Calculated properties

Formula, System, Theory, Remark, Result
gaseous SiMe3(OiPr), name: isopropoxytrimethylsilane, G0W0@ωB97X-D3(BJ)//ωB97X-D3(BJ), -, "binding energy of the occupied level numbered 7 from the HOMO, degenerate sets counted once 13.9 eV; binding energy of the occupied level numbered 8 from the HOMO, degenerate sets counted once 14.4 eV; binding energy of the occupied level numbered 9 from the HOMO, degenerate sets counted once 14.9 eV; binding energy of the occupied level numbered 10 from the HOMO, degenerate sets counted once 15.0 eV; binding energy of the occupied level numbered 11 from the HOMO, degenerate sets counted once 15.5 eV; binding energy of the occupied level numbered 12 from the HOMO, degenerate sets counted once 17.4 eV"
gaseous CuCl(thf), name: chloro(tetrahydrofuran)copper, G0W0@ωB97X-D3(BJ)//ωB97X-D3(BJ), not checked against measurements, "binding energy of the occupied level numbered 7 from the HOMO, degenerate sets counted once 12.2 eV; binding energy of the occupied level numbered 8 from the HOMO, degenerate sets counted once 13.2 eV; binding energy of the occupied level numbered 9 from the HOMO, degenerate sets counted once 13.7 eV; binding energy of the occupied level numbered 10 from the HOMO, degenerate sets counted once 14.3 eV; binding energy of the occupied level numbered 11 from the HOMO, degenerate sets counted once 15.5 eV; binding energy of the occupied level numbered 12 from the HOMO, degenerate sets counted once 15.9 eV"
gaseous CHFI, name: fluoroiodomethyl radical, G0W0@ωB97X-D3(BJ)//ωB97X-D3(BJ), not checked against measurements, "binding energy of the occupied level numbered 7 from the HOMO, degenerate sets counted once 16.3 eV; binding energy of the occupied level numbered 8 from the HOMO, degenerate sets counted once 16.8 eV; binding energy of the occupied level numbered 9 from the HOMO, degenerate sets counted once 17.3 eV; binding energy of the occupied level numbered 10 from the HOMO, degenerate sets counted once 18.4 eV; binding energy of the occupied level numbered 11 from the HOMO, degenerate sets counted once 20.9 eV; binding energy of the occupied level numbered 12 from the HOMO, degenerate sets counted once 21.3 eV"
gaseous SiCl2(OH2), name: aquadichlorosilicon, G0W0@ωB97X-D3(BJ)//ωB97X-D3(BJ), -, "binding energy of the occupied level numbered 7 from the HOMO, degenerate sets counted once 14.8 eV; binding energy of the occupied level numbered 8 from the HOMO, degenerate sets counted once 16.4 eV; binding energy of the occupied level numbered 9 from the HOMO, degenerate sets counted once 18.1 eV"
gaseous SeH(OtBu), name: (tert-butoxo)hydridoselenium, G0W0@ωB97X-D3(BJ)//ωB97X-D3(BJ), -, "binding energy of the occupied level numbered 7 from the HOMO, degenerate sets counted once 13.7 eV; binding energy of the occupied level numbered 8 from the HOMO, degenerate sets counted once 14.4 eV; binding energy of the occupied level numbered 9 from the HOMO, degenerate sets counted once 15.7 eV; binding energy of the occupied level numbered 10 from the HOMO, degenerate sets counted once 16.2 eV; binding energy of the occupied level numbered 11 from the HOMO, degenerate sets counted once 18.3 eV"
gaseous nPr, name: propyl radical, G0W0@ωB97X-D3(BJ)//ωB97X-D3(BJ), not checked against measurements, "binding energy of the occupied level numbered 7 from the HOMO, degenerate sets counted once 19.3 eV; binding energy of the occupied level numbered 8 from the HOMO, degenerate sets counted once 19.8 eV; binding energy of the occupied level numbered 9 from the HOMO, degenerate sets counted once 21.8 eV; binding energy of the occupied level numbered 10 from the HOMO, degenerate sets counted once 22.4 eV; binding energy of the occupied level numbered 11 from the HOMO, degenerate sets counted once 25.1 eV"
gaseous ScCp3, name: tris(cyclopentadienyl)scandium, G0W0@ωB97X-D3(BJ)//ωB97X-D3(BJ), not checked against measurements, "binding energy of the occupied level numbered 7 from the HOMO, degenerate sets counted once 13.1 eV; binding energy of the occupied level numbered 8 from the HOMO, degenerate sets counted once 13.5 eV; binding energy of the occupied level numbered 9 from the HOMO, degenerate sets counted once 13.6 eV; binding energy of the occupied level numbered 10 from the HOMO, degenerate sets counted once 17.0 eV; binding energy of the occupied level numbered 11 from the HOMO, degenerate sets counted once 17.5 eV; binding energy of the occupied level numbered 12 from the HOMO, degenerate sets counted once 17.5 eV"
gaseous ZrF3Cl, name: chlorotrifluorozirconium, G0W0@ωB97X-D3(BJ)//ωB97X-D3(BJ), not checked against measurements, "binding energy of the occupied level numbered 7 from the HOMO, degenerate sets counted once 35.7 eV; binding energy of the occupied level numbered 8 from the HOMO, degenerate sets counted once 36.4 eV"
gaseous Se(SiMe3)2, name: bis(trimethylsilyl)selenium, G0W0@ωB97X-D3(BJ)//ωB97X-D3(BJ), -, "binding energy of the occupied level numbered 7 from the HOMO, degenerate sets counted once 13.9 eV; binding energy of the occupied level numbered 8 from the HOMO, degenerate sets counted once 14.4 eV; binding energy of the occupied level numbered 9 from the HOMO, degenerate sets counted once 14.8 eV; binding energy of the occupied level numbered 10 from the HOMO, degenerate sets counted once 15.3 eV; binding energy of the occupied level numbered 11 from the HOMO, degenerate sets counted once 15.9 eV"
gaseous Rh(EtCp)(C2H4)2, name: (ethylcyclopentadienyl)bis(ethylene)rhodium, G0W0@ωB97X-D3(BJ)//ωB97X-D3(BJ), not checked against measurements, "binding energy of the occupied level numbered 7 from the HOMO, degenerate sets counted once 10.4 eV; binding energy of the occupied level numbered 8 from the HOMO, degenerate sets counted once 10.6 eV; binding energy of the occupied level numbered 9 from the HOMO, degenerate sets counted once 11.9 eV; binding energy of the occupied level numbered 10 from the HOMO, degenerate sets counted once 12.3 eV; binding energy of the occupied level numbered 11 from the HOMO, degenerate sets counted once 12.7 eV; binding energy of the occupied level numbered 12 from the HOMO, degenerate sets counted once 13.4 eV"
gaseous HCO, name: formyl radical, G0W0@ωB97X-D3(BJ)//ωB97X-D3(BJ), not checked against measurements, "binding energy of the occupied level numbered 7 from the HOMO, degenerate sets counted once 20.2 eV; binding energy of the occupied level numbered 8 from the HOMO, degenerate sets counted once 21.1 eV; binding energy of the occupied level numbered 9 from the HOMO, degenerate sets counted once 34.3 eV"
gaseous CF3CH2CH3, "name: 1,1,1-trifluoropropane", G0W0@ωB97X-D3(BJ)//ωB97X-D3(BJ), -, "binding energy of the occupied level numbered 7 from the HOMO, degenerate sets counted once 15.8 eV; binding energy of the occupied level numbered 8 from the HOMO, degenerate sets counted once 16.4 eV; binding energy of the occupied level numbered 9 from the HOMO, degenerate sets counted once 16.8 eV; binding energy of the occupied level numbered 10 from the HOMO, degenerate sets counted once 16.9 eV; binding energy of the occupied level numbered 11 from the HOMO, degenerate sets counted once 18.7 eV"